Calculations on CdHg2ZnTe4 (I-4) with DFT-r2SCAN yield a unit-cell parameter a of 6.449 angstrom, a c-axis lattice parameter of 12.90 angstrom, a density of 6.744 g/cc and a mean nearest-neighbour distance of 2.726 angstrom.
With r2SCAN+SOC, we obtain for orthorhombic ordered Cd0.75Zn0.25S0.25Te0.75 (Amm2, no. 38) an E_form of -0.56 eV/atom.